Compound; Space group; Functional; Real part of the dielectric constant at a wavelength of 633 nm; Imaginary part of the dielectric constant at a wavelength of 633 nm
Sc2RhSi2; #12; r2SCAN; 3.9; 17
VRhAu; #63; r2SCAN; 1.6; 37